Task: estimate the r2SCAN on HSE06 geometries result for a substitutional Pd impurity at the Si site in zinc-blende SiGe (an ordered alloy, charge -1, spin 1/2, about C1 symmetry, nucleus: Ge with 4 Si at 2.40 Å, 5.96 Å from the atom with the most spin) (remark: not the lowest state that a search found; the ground state is unsure; sensitive to the k-mesh; the isotropic part lacks core polarization).
Answer: isotropic ⁷³Ge hyperfine constant -16.9 MHz and ⁷³Ge axial hyperfine parameter b (defined by A∥ = a + 2b) -1.53 MHz

Q: What does r²SCAN give for a Ga atom (bonded to 5 O; 4.00 Å from the defect) at an O vacancy holding one H (charge -1; as H on metal; the missing O was bonded to 3 Ga; nearest metals Ga at 1.4 Å, Ga at 1.7 Å, Ga at 2.1 Å, Ga at 3.1 Å and Ga at 3.5 Å) in amorphous Ga2O3 (remark: not checked against measurements; a learned potential made the glass; metals trap two of the electrons; without the cell's charged background, about 0.2 eV higher per unit of positive charge; with the core hole its sign may differ)?
A: The initial-state Ga 1s core-level shift (CLS) from the mean Ga binding energy in the defect-free film is -0.20 eV and the initial-state Ga 1s core-level shift (CLS) from the same atom's binding energy in the pristine structure is 0.00 eV.

Task: estimate the rev-vdW-DF2 result for the band of the bend of OH bonded to In and Zr (the highest in wavenumber of 3 such; one mode per cell) at the reacting site after the step O-ZrCl3* + H2O → O-ZrCl2(OH)* + HCl (earlier: ZrCl4 binds at O-H and loses Cl as HCl) on amorphous InGaZnO4 with 6.9 OH per nm² (1.2 nm² cell) (remark: such values missed their lab check in r2SCAN+rVV10; one small patch, and a learned potential made the glass; other bonds also changed, which the equation doesn't show; the product may have lower forms).
Answer: harmonic vibrational frequency 1072 cm^-1

Q: What does r²SCAN give for wurtzite Al0.75Sc0.25N with Ca on 2.08% of the cation sites and O on 2.08% of the anion sites (stress-free, one quasi-random Al35Sc12CaN47O cell, lowest unconstrained path found for polarization reversal in 48 formula units) (remark: not checked against measurements)?
A: The energy barrier for polarization reversal is 75.5 meV per formula unit.

Task: estimate the harmonic transition-state theory on rev-vdW-DF2 result for the reaction Ru(dmpd)2* + H* → Ru(dmpd)* + Hdmpd* on Ru(0001) precovered with 10.1 H per nm² (1.59 nm² cell, Hdmpd: 2,4-dimethyl-1,3-pentadiene, dmpd: 2,4-dimethylpentadienyl) (remark: this method missed its lab check on clean surfaces' barriers; the barrier may be far too high, as the path may not begin at the reactant's lowest pose; the layer rearranges into a higher form than its reference, and a lower one may exist; the search may have missed a lower arrangement of the layer; the path may rise further; a lower path may have been missed; only an estimate, as no saddle converged; may be too fast, as any rise to the separated fragments isn't counted).
Answer: log10 of the forward reaction rate per site in s⁻¹ at unit coverages and 200 °C 0.1 and log10 of the forward reaction rate per site in s⁻¹ at unit coverages and 300 °C 2.2

Q: What does r²SCAN give for Hf diffusing by the vacancy mechanism in CoSi2 (Fm-3m) (from substitutional Hf on the Co sublattice plus an Co vacancy, the most stable pair having Hf on an Si site) (remark: a structure wasn't relaxed in its final electronic state)?
A: The net atomic charge of Hf from Bader analysis, lowest-energy state is 1.55 e, the m_Hf, lowest-energy state is 0 Bohr magnetons, the relaxation volume in the lowest-energy state is 11.4 Å³, the shortest Hf-Co distance in the lowest-energy state is 2.52 Å and the shortest Hf-Si distance in the lowest-energy state is 2.60 Å.

Task: estimate the r2SCAN+rVV10 result for a Si atom (in C3H9Si; bonded to 3 C, and to N of the surface) of reacted SiMe3Cl (split into C3H9Si (on N) and Cl (on Si)) on bare β-Si3N4(10-10) (coverage 0.76 per nm²) (remark: other products may be lower).
Answer: min. Si-C bond distance 1.86 Å, d_max(Si–C) 1.88 Å, silicon–nitrogen bond distance to the surface 1.80 Å and vertical position with respect to the top non-H surface atom prior to adsorption 1.8 Å

Task: estimate the HSE result for a substitutional Tc impurity at the Si site in alpha-quartz SiO2 (charge 0, spin 1/2, about C2 symmetry, nucleus: O with 1 Si at 1.62 Å and 1 Tc at 1.86 Å, 1.86 Å from the atom with the most spin, mean of 2 alike) (remark: the ground state is unsure).
Answer: atomic p spin population ρp (PAW sphere) 0.031 electrons